{"compound": "TcCeBa2O6", "space_group": "No. 225", "method": "HSE06", "highest vibration at Γ, without the longitudinal shift, in HSE06 [cm⁻¹]": 768}
{"compound": "Ca3(PO4)2", "space_group": "R-3m", "method": "r²SCAN", "shear modulus [GPa]": 49, "Young's modulus [GPa]": 129, "expt.": "Ca3(PO4)2 (hexagonal, R3c): Young's modulus = 100 GPa (ceramic)"}
{"compound": "Zr3GeB4", "space_group": "No. 187", "method": "r²SCAN", "density [g/cm³]": 6.43, "energy above competing phases [meV/atom]": 68, "cohesive energy [eV/atom]": 6.66, "states at Fermi level [per eV per atom]": 0.20}
{"compound": "Sb2S5", "space_group": "No. 4", "method": "r2SCAN+rVV10", "net moment [μB per atom]": 0.00}